Computed values

Calculations on the gas-phase dissociation HfF3(NH2) → HfF3 + NH2 with r²SCAN-D4//ωB97X-D3(BJ) (remark: not checked against measurements) yield a BDE at 0 K of 4.46 eV.
With B2GP-PLYP-D3(BJ)//ωB97X-D3(BJ), we obtain for the Y–Cl bond in gas-phase YCl (remark: not checked against measurements; an atom's spin-orbit lowering may be too small) a BDE at 0 K of 5.30 eV.
Calculations on the splitting of a free SiF3(NCO) molecule into neutral SiF2(NCO) and F fragments with PBE0-D3(BJ)//ωB97X-D3(BJ) (remark: not checked against measurements) yield a BDE at 0 K of 6.73 eV.
Calculations on the splitting of a free TaCl2(OH) molecule into neutral TaCl(OH) and Cl fragments with ωB97M-V//ωB97X-D3(BJ) (remark: not checked against measurements; a ground state's spin is unsure; spin-contaminated) yield a BDE at 0 K of 5.06 eV.
Calculations on the gas-phase dissociation TaCl(NMe2) → Ta(NMe2) + Cl with PBE0-D3(BJ)//ωB97X-D3(BJ) (remark: not checked against measurements; a ground state's spin is unsure) yield a BDE at 0 K of 5.06 eV.
With B2GP-PLYP-D3(BJ)//ωB97X-D3(BJ), we obtain for the gas-phase dissociation SiCl3(NMe2) → SiCl2(NMe2) + Cl (remark: not checked against measurements) a BDE at 0 K of 4.66 eV.
Calculations on the gas-phase dissociation GeMe(NMe2) → Ge(NMe2) + CH3 with r²SCAN-D4//ωB97X-D3(BJ) (remark: not checked against measurements) yield a BDE at 0 K of 2.50 eV.
Calculations on the splitting of a free ZrCl3I molecule into neutral ZrCl3 and I fragments with r²SCAN-D4//ωB97X-D3(BJ) (remark: not checked against measurements) yield a BDE at 0 K of 3.44 eV.
With PBE0-D3(BJ)//ωB97X-D3(BJ), we obtain for bond scission in a free Ir(CO)(NO) molecule to form Ir(CO) and NO (remark: not checked against measurements) a BDE at 0 K of 2.59 eV.
Calculations on the gas-phase dissociation Zn(OH)(hfac) → Zn(OH) + hfac (hfac: hexafluoroacetylacetonato) with B2GP-PLYP-D3(BJ)//ωB97X-D3(BJ) (remark: not checked against measurements) yield a BDE at 0 K of 4.45 eV.
With ωB97M-V//ωB97X-D3(BJ), we obtain for the gas-phase dissociation AlMe(OSiH3) → AlMe + SiH3O (remark: not checked against measurements) a BDE at 0 K of 4.09 eV.
With CCSD(T)//ωB97X-D3(BJ), we obtain for bond scission in a free TaO(NH2)2 molecule to form TaO(NH2) and NH2 (remark: not checked against measurements) a BDE at 0 K of 4.50 eV.
With PBE0-D3(BJ)//ωB97X-D3(BJ), we obtain for the gas-phase dissociation Zn(EtCp) → Zn + EtCp (remark: not checked against measurements) a BDE at 0 K of 0.60 eV.
With r²SCAN-D4//ωB97X-D3(BJ), we obtain for the gas-phase dissociation InH3(NHMe2) → InH3 + HNMe2 (remark: not checked against measurements) a BDE at 0 K of 0.93 eV.
With CCSD(T)//ωB97X-D3(BJ), we obtain for the gas-phase dissociation AlH2(NCO) → AlH(NCO) + H (remark: not checked against measurements) a BDE at 0 K of 3.61 eV.
Calculations on the gas-phase dissociation AsH2(NEtMe) → AsH(NEtMe) + H with PBE0-D3(BJ)//ωB97X-D3(BJ) (remark: not checked against measurements) yield a BDE at 0 K of 2.71 eV.
Calculations on the splitting of a free TeOBr molecule into neutral TeBr and O fragments with PBE0-D3(BJ)//ωB97X-D3(BJ) (remark: not checked against measurements) yield a BDE at 0 K of 3.49 eV.
With PBE0-D3(BJ)//ωB97X-D3(BJ), we obtain for bond scission in a free VO(NH2)3 molecule to form VO(NH2)2 and NH2 (remark: not checked against measurements) a BDE at 0 K of 2.97 eV.
Calculations on the splitting of a free IrOF3 molecule into neutral IrOF2 and F fragments with CCSD(T)//ωB97X-D3(BJ) (remark: not checked against measurements; some of this molecule's thresholds have a large triples correction) yield a BDE at 0 K of 2.96 eV.
With PBE0-D3(BJ)//ωB97X-D3(BJ), we obtain for the gas-phase dissociation IrCp(NH3) → Ir(NH3) + Cp (remark: not checked against measurements) a BDE at 0 K of 3.57 eV.
With r²SCAN-D4//ωB97X-D3(BJ), we obtain for the gas-phase dissociation Pd(O2CH)2 → Pd(O2CH) + O2CH (remark: not checked against measurements) a BDE at 0 K of 3.47 eV.
With ωB97M-V//ωB97X-D3(BJ), we obtain for the gas-phase dissociation Ni(CO)2(thf) → Ni(CO)(thf) + CO (thf: tetrahydrofuran) (remark: not checked against measurements) a BDE at 0 K of 1.14 eV.
With ωB97M-V//ωB97X-D3(BJ), we obtain for the gas-phase dissociation SnMe2(vinyl) → SnMe(vinyl) + CH3 (remark: not checked against measurements) a BDE at 0 K of 1.60 eV.
Calculations on bond scission in a free TiF2(NH3) molecule to form TiF2 and NH3 with PBE0-D3(BJ)//ωB97X-D3(BJ) (remark: not checked against measurements) yield a BDE at 0 K of 1.23 eV.